Calculated properties

crystal; symmetry; system; functional; remark; result
orthorhombic ZrAuAl; No. 62; -; MS-B86bl; doubtful: it includes the strain energy of another functional's geometry; heat of formation -0.75 eV atom⁻¹
monoclinic BiNbO4; No. 13; -; DFT (PBEsol); -; electron band mass 1.05 m_e
cubic Sr6TaO8; No. 225; -; DFT (PBEsol); -; K0 86 GPa
NpAu2Sn2; I4/mmm; -; DFT (PBEsol); not the ground state; "density 12.62 g/cm3; avg. NN distance rNN 2.845 Å; average of the 5 shortest interatomic distances from the Sn site 2.703 Å"
Nb2PdSe4; C2/m; -; DFT (PBEsol); -; "mean density of states in a window of roughly ±0.2 eV centred on EF 0.580 states/eV per atom; polycrystalline shear modulus in the Voigt-Reuss-Hill approximation 36.81 GPa; E_Hill 98.03 GPa; VRH Poisson's ratio 0.332; polycrystalline longitudinal sound velocity 4.408 km s⁻¹; transverse elastic wave velocity in the polycrystal 2.212 km s⁻¹"
LiNbO3-type ZnSnO3; R3c; +1.5% biaxial strain in the (11-20) plane, other dimensions held; DFT (r2SCAN); -; "directional harmonic mean hole mass ⟨1/mh*⟩⁻¹ 2.344 m_e; strain energy Es 6.207 meV atom⁻¹; ⟨σ∥⟩ (tension positive) 6.035 GPa"
Ti3Ga3Al2; Pmmm; -; HSEsol; -; "mean density of states in a window of roughly ±0.2 eV centred on EF 0.384 states/eV per atom; polycrystalline shear modulus in the Voigt-Reuss-Hill approximation 89.17 GPa; E_Hill 216.6 GPa; VRH Poisson's ratio 0.215; polycrystalline longitudinal sound velocity 6.647 km s⁻¹; transverse elastic wave velocity in the polycrystal 4.007 km s⁻¹"
orthorhombic GeSiC; No. 46; at 3 GPa; WC; -; mean density of states in a window of roughly ±0.2 eV centred on EF 0.372 states/eV per atom